First-principles data

| Compound | Space group | Theory | Formation energy [eV per atom] | experimental value |
|---|---|---|---|---|
| Cs2TcCl6 | Fm-3m | r2SCAN meta-GGA | -1.7 | - |
| Co4Pd3 | I4/mmm | r2SCAN meta-GGA | 0.0 | - |
| Ni5(PO4)4 | #2 | r²SCAN+U | -1.9 | - |
| 2H-TaSe2 | - | rev-vdW-DF2 | -0.8 | - |
| AgVO2(TeO3) | #57 | r²SCAN+U | -1.5 | - |
| tetragonal V2O(PO4) | - | r2SCAN meta-GGA | -2.5 | - |
| LaWN3 | R3c | r2SCAN meta-GGA | -1.2 | - |
| As | #199 | r²SCAN+rVV10 | 0.0 | As (yellow): formation enthalpy = 14.6 kJ/mol (relative to grey arsenic) |